DFT results

gas-phase dissociation AsMe2(NHMe)⁺ → AsMe(NHMe) + CH3⁺
functional: ωB97M-V//ωB97X-D3(BJ)
remark: not checked against measurements
dissociation energy at 0 K: 4.77 eV

Cl loss from AlCl(NCO)⁺ to give Al(NCO)⁺ in the gas phase
functional: ωB97M-V//ωB97X-D3(BJ)
remark: not checked against measurements
dissociation energy at 0 K: 4.52 eV

gas-phase dissociation Ga(C5Me5)Me2⁻ (rearranged) → Ga(C5Me5)Me + CH3⁻
functional: ωB97M-V//ωB97X-D3(BJ)
remark: not checked against measurements
dissociation energy at 0 K: 3.03 eV

the gas-phase dissociation Ir(acac)(CO)2⁺ → Ir(CO)2 + acac⁺ (rearranged), acac: acetylacetonato
functional: ωB97M-V//ωB97X-D3(BJ)
remark: not checked against measurements
dissociation energy at 0 K: 4.74 eV

I loss from InI2⁺ to give InI⁺ in the gas phase
functional: ωB97M-V//ωB97X-D3(BJ)
remark: not checked against measurements
dissociation energy at 0 K: 2.29 eV

gas-phase dissociation CuH(acac)⁺ (rearranged) → Cu(acac)⁺ + H, acac: acetylacetonato
functional: ωB97M-V//ωB97X-D3(BJ)
remark: not checked against measurements
dissociation energy at 0 K: 3.30 eV

gas-phase dissociation Ni(CO)2(thf)⁺ → Ni(CO)(thf) + CO⁺, thf: tetrahydrofuran
functional: ωB97M-V//ωB97X-D3(BJ)
remark: not checked against measurements; the double hybrid and the other functionals disagree
dissociation energy at 0 K: 9.22 eV

breakup of the free negative ion GaH(NH2)2⁻ into Ga(NH2)2 and H⁻ fragments
functional: ωB97M-V//ωB97X-D3(BJ)
remark: not checked against measurements; the ion is at best metastable
dissociation energy at 0 K: 2.43 eV

gas-phase dissociation GeCl3(NC4H8)⁺ → GeCl3 + NC4H8⁺ (rearranged), ligand: pyrrolidino
functional: ωB97M-V//ωB97X-D3(BJ)
remark: not checked against measurements
dissociation energy at 0 K: 0.06 eV

gas-phase dissociation InCl2(OMe)⁺ → InCl(OMe)⁺ + Cl
functional: ωB97M-V//ωB97X-D3(BJ)
remark: not checked against measurements
dissociation energy at 0 K: 2.00 eV

gas-phase dissociation LaMe⁺ → La⁺ + CH3
functional: ωB97M-V//ωB97X-D3(BJ)
remark: not checked against measurements; an atom's spin-orbit lowering may be too small
dissociation energy at 0 K: 2.81 eV

the gas-phase dissociation BCl2I⁺ → BCl2 + I⁺
functional: ωB97M-V//ωB97X-D3(BJ)
remark: not checked against measurements
dissociation energy at 0 K: 4.04 eV

dissociation of rearranged SnI2⁺ into SnI⁺ and I in the gas phase
functional: ωB97M-V//ωB97X-D3(BJ)
remark: not checked against measurements
dissociation energy at 0 K: 0.80 eV

BiF⁻ → F⁻ + Bi (gas phase)
functional: ωB97M-V//ωB97X-D3(BJ)
remark: not checked against measurements
dissociation energy at 0 K: 2.09 eV

gas-phase dissociation SnHMe2⁺ → SnMe2⁺ + H
functional: ωB97M-V//ωB97X-D3(BJ)
remark: not checked against measurements
dissociation energy at 0 K: 2.95 eV

loss of OH⁺ from gaseous NiF(OH)⁺ to leave neutral NiF
functional: ωB97M-V//ωB97X-D3(BJ)
remark: not checked against measurements
dissociation energy at 0 K: 5.95 eV